DFT results

r²SCAN on HSE06 geometries predicts that substitutional Y on the Hf site neighboring substitutional Sn on the Hf site in monoclinic HfO2 (charge 0, spin 1/2, about C1 symmetry, nucleus: O with 3 Hf at 2.04 to 2.13 Å, 2.77 Å from the atom with the most spin) (remark: in a test radical the isotropic part was over 25% off the all-electron value) has an a_iso(¹⁷O) of -4.96 MHz and an axial component of the ¹⁷O hyperfine tensor, (A∥ − A_iso)/2 of -5.20 MHz.

hybrid DFT (HSE06) gives Cu at an interstitial site neighboring substitutional Ca on the Al site in corundum (Al2O3) (charge -1, spin 1/2, about C3 symmetry, nucleus: O with 4 Al at 1.85 to 1.99 Å, 3.45 Å from the atom with the most spin, mean of 3 alike) (remark: this charge is never the stable one) an a_iso(¹⁷O) of -6.06 MHz, an axial component of the ¹⁷O hyperfine tensor, (A∥ − A_iso)/2 of -0.44 MHz, an eQV_zz/h at the ¹⁷O nucleus of 2.62 MHz, a nuclear quadrupole coupling asymmetry η of 0.42, a Voronoi atomic spin population ρ of 0.004 electrons and a s-orbital spin population in the atom's PAW sphere of 0.001 electrons.